With HSE06 on r²SCAN geometries, we obtain for In2O3 (Ia-3) with Mo on 3.12% of the In sites (9.5×10²⁰ cm⁻³) (periodic array of neutral dopants, site beside 6 O, at the undoped r2SCAN lattice, site symmetry -3, no spin-orbit coupling) (remark: not checked against measurements; another form is close in energy, and other methods may prefer it) a CBM weight on Mo of 7.0 % and a minority-minus-majority spin splitting of the conduction band minimum (CBM) of -0.031 eV.